1. HgPbBaO2I2 (Cm): MACE-MPA-0+D3(BJ) (machine-learned potential) (remark: without LO-TO splitting) ω_max(Γ) 484 cm^-1
2. Cu3ScP2 (P-3m1): DFT-HSE06 (remark: without LO-TO splitting) ω_max(Γ) 309 cm^-1
3. AlAg6Ni (P4/mmm): MACE-MPA-0 (machine-learned potential) (remark: without LO-TO splitting) ω_max(Γ) 185 cm^-1
4. IrMo3N (Pm-3m): DFT-PBEsol (remark: without LO-TO splitting) ω_max(Γ) 658 cm^-1
5. Rh7Fe (I4/mmm): DFT-PBEsol (remark: without LO-TO splitting) ω_max(Γ) 234 cm^-1
6. LiCa2AgP2 (P-6m2): DFT-PBEsol (remark: without LO-TO splitting) ω_max(Γ) 453 cm^-1
7. AlCo4Hf3 (R-3m): DFT-HSE06 (remark: without LO-TO splitting) ω_max(Γ) 259 cm^-1
8. ScAgSe2 (P42/m): SevenNet-0 (machine-learned potential) (remark: without LO-TO splitting) ω_max(Γ) 289 cm^-1
9. In6BSb7 (R3): DFT-PBEsol (remark: without LO-TO splitting) ω_max(Γ) 482 cm^-1
10. Ge7C (Pmm2): PET-OMat-S (machine-learned potential) (remark: without LO-TO splitting) ω_max(Γ) 568 cm^-1
11. AlNi8 (I4/mmm): EAM (force field) (remark: without LO-TO splitting) ω_max(Γ) 327 cm^-1
12. InMg2N (R-3m): DFT (LDA) (remark: without LO-TO splitting) ω_max(Γ) 517 cm^-1
13. NbLaPb2O6 (C2/m): MACE-MPA-0 (machine-learned potential) (remark: without LO-TO splitting) ω_max(Γ) 696 cm^-1
14. MnNb8 (I4/mmm): PET-OMat-S (machine-learned potential) (remark: without LO-TO splitting) ω_max(Γ) 213 cm^-1
15. PbSbSe2I (C2/m): SevenNet-0 (machine-learned potential) (remark: without LO-TO splitting) ω_max(Γ) 189 cm^-1
16. AlCuAgPt (Pmmm): EAM (force field) (remark: doubtful: it relaxed to a cell whose proportions differ from the given one's by over 8%; without LO-TO splitting) ω_max(Γ) 296 cm^-1
17. Al3Cd4AgBa2 (P-4m2): PET-OMat-S (machine-learned potential) (remark: without LO-TO splitting) ω_max(Γ) 223 cm^-1
18. Pb3Zn2S4Se (R3m): PET-OMat-S (machine-learned potential) (remark: doubtful: it relaxed to a cell whose proportions differ from the given one's by over 8%; without LO-TO splitting) ω_max(Γ) 274 cm^-1
19. Li4SiGeS6 (P1): PET-OMat-S (machine-learned potential) (remark: without LO-TO splitting) ω_max(Γ) 568 cm^-1
20. AlBiCu2Se4 (I-42m): SevenNet-0 (machine-learned potential) (remark: without LO-TO splitting) ω_max(Γ) 336 cm^-1
21. Bi3Pd3Ba2 (Immm): PET-OMat-S (machine-learned potential) (remark: without LO-TO splitting) ω_max(Γ) 162 cm^-1
22. CdZnSi2As4 (I-4): DFT-PBEsol (remark: without LO-TO splitting) ω_max(Γ) 390 cm^-1
23. In3CuLu4 (P4/mmm): PET-OMat-S (machine-learned potential) (remark: without LO-TO splitting) ω_max(Γ) 125 cm^-1
24. TlAg2LiSe2 (P-3m1): PET-OMat-S (machine-learned potential) (remark: without LO-TO splitting) ω_max(Γ) 206 cm^-1